First-principles data

the aqueous cleavage of the Si-O bond of SiF3-OHf(OH)3 (a cluster model of a silicate of Hf) by acid hydrolysis with H3O⁺, 3 further explicit waters, etchant at 1 mol/L, associative path by ωB97M-V/SMD//B3LYP-D4 (remark: this method missed its lab check; the metal has fewer neighbors than in many solids, so may react far more easily than its film; the metal may hold too few waters; forms with a further bridge, which can be much lower, were left out) → gas-phase electronic part of the Gibbs energy barrier at 25 °C 174.3 kJ/mol, continuum solvation part of the Gibbs energy barrier at 25 °C -123.6 kJ/mol, zero-point part of the Gibbs energy barrier at 25 °C -9.9 kJ/mol, thermal enthalpy part of the Gibbs energy barrier at 25 °C -4.2 kJ/mol, entropic (-TΔS) part of the Gibbs energy barrier at 25 °C 9.0 kJ/mol
the aqueous cleavage of the Si-H bond of Si(OSiH3)2(SiH3)-H (a cluster model of silicon's native oxide) by water (helped by NH3), 3 further explicit waters, etchant at 1 mol/L, associative path by ωB97M-V/SMD//B3LYP-D4 (remark: this method missed its lab check) → gas-phase electronic part of the Gibbs energy barrier at 25 °C -7.9 kJ/mol, continuum solvation part of the Gibbs energy barrier at 25 °C 12.7 kJ/mol, zero-point part of the Gibbs energy barrier at 25 °C -2.2 kJ/mol, thermal enthalpy part of the Gibbs energy barrier at 25 °C -3.0 kJ/mol, entropic (-TΔS) part of the Gibbs energy barrier at 25 °C 64.4 kJ/mol
aqueous HF₂⁻ cleaving the Si-Si bond of Si(OH)₃-SiH₂PH₂ (phosphorus-doped Si, cluster model), 3 extra explicit H2O, [etchant] = 1 M, associative pathway by ωB97M-V/SMD//B3LYP-D4 (remark: this method missed its lab check) → gas-phase electronic part of the Gibbs energy barrier at 25 °C -131.9 kJ/mol, continuum solvation part of the Gibbs energy barrier at 25 °C 114.9 kJ/mol, zero-point part of the Gibbs energy barrier at 25 °C 13.1 kJ/mol, thermal enthalpy part of the Gibbs energy barrier at 25 °C -2.8 kJ/mol, entropic (-TΔS) part of the Gibbs energy barrier at 25 °C 60.0 kJ/mol
aqueous-phase reaction of HF, with H₃O⁺, on Ge(OH)₃-F that breaks its Ge-F bond, microsolvated by 3 additional H2O, c(preassociated etchant) = 1 mol/L, associative path by ωB97M-V/SMD//B3LYP-D4 (remark: this method missed its lab check) → gas-phase electronic part of the Gibbs energy barrier at 25 °C 39.8 kJ/mol, continuum solvation part of the Gibbs energy barrier at 25 °C 2.1 kJ/mol, zero-point part of the Gibbs energy barrier at 25 °C -8.0 kJ/mol, thermal enthalpy part of the Gibbs energy barrier at 25 °C -1.7 kJ/mol, entropic (-TΔS) part of the Gibbs energy barrier at 25 °C 3.6 kJ/mol
oxidation of the Al–N bond in the AlN cluster model Al(OH)₂(H₂O)-NH₂ by Br₂ in aqueous solution, explicit solvation by 3 extra waters, 1 molar etchant, oxidation in more than one elementary step by ωB97M-V/SMD//B3LYP-D4 (remark: this method missed its lab check; the metal has fewer neighbors than in many solids, so may react far more easily than its film; the metal may hold too few waters; ωB97M-V's barriers on metals are below measured ones) → gas-phase electronic part of the Gibbs energy barrier at 25 °C -65.2 kJ/mol, continuum solvation part of the Gibbs energy barrier at 25 °C 100.3 kJ/mol, zero-point part of the Gibbs energy barrier at 25 °C 4.5 kJ/mol, thermal enthalpy part of the Gibbs energy barrier at 25 °C -5.2 kJ/mol, entropic (-TΔS) part of the Gibbs energy barrier at 25 °C 64.9 kJ/mol
cleavage of the Ge–Ge bond in the Ge cluster model GeH(GeH₃)₂-GeH₃ by aqueous NH₂O⁻, adduct-free direct pathway, 1 M etchant, 3 added explicit waters by ωB97M-V/SMD//B3LYP-D4 (remark: this method missed its lab check; ωB97M-V's barriers for Ge and SiGe are far above those from measured etch rates) → gas-phase electronic part of the Gibbs energy barrier at 25 °C 84.9 kJ/mol, continuum solvation part of the Gibbs energy barrier at 25 °C -1.9 kJ/mol, zero-point part of the Gibbs energy barrier at 25 °C -9.5 kJ/mol, thermal enthalpy part of the Gibbs energy barrier at 25 °C 2.0 kJ/mol, entropic (-TΔS) part of the Gibbs energy barrier at 25 °C 49.8 kJ/mol
H₃O⁺-assisted hydrolysis of Y(OH)F(H₂O)–OY(OH)₂(H₂O) (a cluster mimicking Y₂O₃) at the Y–O bond in water, hydrolysis reaction, 3 additional explicit waters, etchant concentration 1 mol/L by ωB97M-V/SMD//B3LYP-D4 (remark: this method missed its lab check; the metal has fewer neighbors than in many solids, so may react far more easily than its film; the metal may hold too few waters; ωB97M-V's barriers on metals are below measured ones; forms with a further bridge, which can be much lower, were left out) → gas-phase electronic part of the Gibbs energy barrier at 25 °C 45.5 kJ/mol, continuum solvation part of the Gibbs energy barrier at 25 °C 2.3 kJ/mol, zero-point part of the Gibbs energy barrier at 25 °C -1.0 kJ/mol, thermal enthalpy part of the Gibbs energy barrier at 25 °C -4.4 kJ/mol, entropic (-TΔS) part of the Gibbs energy barrier at 25 °C 8.3 kJ/mol
the aqueous cleavage of the Si-O bond of Si(CH2Cl)(CH3)2-OSiH3 (a cluster model of a silylated oxide or low-k film) by HF2⁻, 3 further explicit waters, etchant at 1 mol/L, associative path by ωB97M-V/SMD//B3LYP-D4 (remark: this method missed its lab check) → gas-phase electronic part of the Gibbs energy barrier at 25 °C -27.4 kJ/mol, continuum solvation part of the Gibbs energy barrier at 25 °C 44.6 kJ/mol, zero-point part of the Gibbs energy barrier at 25 °C 4.9 kJ/mol, thermal enthalpy part of the Gibbs energy barrier at 25 °C 0.7 kJ/mol, entropic (-TΔS) part of the Gibbs energy barrier at 25 °C 52.5 kJ/mol